Simulation summary

monoclinic O<sub>2</sub>Zr, Mn-for-Zr substitution, charge -1, spin 2, about C1 symmetry, nucleus: O with 3 Zr at 2.09 to 2.19 Å and 1 Mn at 2.28 Å, 2.28 Å from the atom with the most spin by r2SCAN on HSE06 geometries (remark: in a test radical the isotropic part was over 25% off the all-electron value) => isotropic ¹⁷O hyperfine coupling a -12.3 MHz, axial ¹⁷O hyperfine coupling b (A∥ = a + 2b) -1.83 MHz
HfO<sub>4</sub>Zr (Pc, No. 7), Pt-for-Hf substitution, polar orthorhombic phase, Hf and Zr in alternate (001) planes, charge +1, spin 1/2, about C1 symmetry, nucleus: O with 2 Zr at 2.05 to 2.15 Å and 1 Hf at 2.14 Å, 2.9 Å from the atom with the most spin by DD-PBE0 on HSE06 geometries => isotropic ¹⁷O hyperfine coupling a -2.51 MHz, axial ¹⁷O hyperfine coupling b (A∥ = a + 2b) -2.30 MHz, quadrupole coupling eQVzz/h of ¹⁷O 2.16 MHz, net spin on the atom (in its Voronoi cell) 0.012 electrons
monoclinic HfO2 (P21/c), In on Hf's site next to Sc on Hf's site, charge -1, spin 1/2, about C1 symmetry, nucleus: O with 1 Hf at 2.10 Å, 1 Sc at 2.10 Å, 1 In at 2.40 Å and 1 O at 2.40 Å, with the most spin by HSE06 (remark: a lower, rearranged state exists) => isotropic ¹⁷O hyperfine coupling a -45.7 MHz, axial ¹⁷O hyperfine coupling b (A∥ = a + 2b) -109 MHz, quadrupole coupling eQVzz/h of ¹⁷O -13.4 MHz, field-gradient asymmetry η 0.24, net spin on the atom (in its Voronoi cell) 0.718 electrons, net s spin on the atom (in its PAW sphere) 0.011 electrons
alpha-Al<sub>2</sub>O<sub>3</sub>, N–Hf complex (N<sub>O</sub>–Hf<sub>Al</sub>), charge -1, spin 1/2, about C1 symmetry, nucleus: O with 3 Al at 1.81 to 2.05 Å and 1 Hf at 2.21 Å, 2.21 Å from the atom with the most spin by HSE06 => isotropic ¹⁷O hyperfine coupling a -12.7 MHz, axial ¹⁷O hyperfine coupling b (A∥ = a + 2b) -3.82 MHz, net spin on the atom (in its Voronoi cell) 0.044 electrons, net s spin on the atom (in its PAW sphere) 0.001 electrons, net p spin on the atom (in its PAW sphere) 0.010 electrons
MgO, vacancy–N complex (V<sub>Mg</sub>–N<sub>O</sub>), charge -1, spin 1, about C2v symmetry, nucleus: O with 5 Mg at 1.99 to 2.06 Å, 3.05 Å from the atom with the most spin, mean of 4 alike by DD-PBE0 on HSE06 geometries => isotropic ¹⁷O hyperfine coupling a -2.52 MHz, axial ¹⁷O hyperfine coupling b (A∥ = a + 2b) -2.06 MHz, quadrupole coupling eQVzz/h of ¹⁷O 1.25 MHz, net spin on the atom (in its Voronoi cell) 0.020 electrons